Calculated properties

[a calculation of Ce³⁺'s light (r2SCAN+U ΔSCF and a learned potential's force constants)] SrAlSiN3 (No. 4): linewidth of each of the two Ce(III) emission sub-bands at room temperature = 238 meV